{"formula": "amorphous SiO2 with 4.1 × 10¹⁴ OH groups/cm²", "case": "reaction O-H* + O-Al(acac)2* → (O)2Al(acac)* + Hacac (later ligand exchange; following O-H* + Al(acac)3 → O-Al(acac)2* + Hacac; the grafted Al is bonded to one O of the surface), 1.45 nm² cell", "xc": "r2SCAN+rVV10", "remark": "one patch of a glass that a learned potential made", "zero-point-energy contribution to the activation barrier [eV]": -0.07}